formula	method	remark	result
crystalline Ir–ZrO2 interface, with 2 O/nm² at the interface	DFT-r2SCAN	a learned potential made the glass	vacuum work function of the separated metal slab 6.093 eV; work of separation with slabs frozen at the interface geometry 2.099 J/m²
largely disordered RuSc–HfSiO4 interface, with 7 O/nm² at the interface	DFT-r2SCAN	a learned potential made the glass	vacuum work function of the separated metal slab 3.158 eV
largely disordered NbRh on amorphous Al2O3 with 4.5 O/nm² between them	DFT-r2SCAN	a learned potential made the glass	vacuum work function of the separated metal slab 4.909 eV
largely disordered Zn3Ca–Al2O3 interface, with 7 O/nm² at the interface	DFT-r2SCAN	a learned potential made the glass	vacuum work function of the separated metal slab 3.019 eV
crystalline Re3Al–ZrO2 interface, with 4.5 O/nm² at the interface	DFT-r2SCAN	a learned potential made the glass	vacuum work function of the separated metal slab 5.082 eV; work of separation with slabs frozen at the interface geometry 2.334 J/m²
V3In–ZrO2 interface	DFT-r2SCAN	a learned potential made the glass	vacuum work function of the separated metal slab 4.091 eV; work of separation with slabs frozen at the interface geometry 1.324 J/m²